When tetragonal Tl2TeBr6 (P4/mnc) is calculated with r2SCAN+rVV10, the density is 5.79 g/cm³, the energy above competing phases is -37 meV/atom and the cohesive energy is 2.47 eV/atom. When tetragonal NaTlTe (P4/nmm) is calculated with r2SCAN+rVV10, the density is 6.20 g/cm³, the energy above competing phases is 37 meV/atom and the cohesive energy is 2.68 eV/atom. We ran r2SCAN+rVV10 on hexagonal Cs3HgAsS (P63mc) and found that its density is 3.96 g/cm³, its energy above competing phases is 137 meV/atom and its cohesive energy is 2.27 eV/atom. When Ac2CoFeO6 (C2/m) is calculated with r2SCAN+U, the density is 8.87 g/cm³.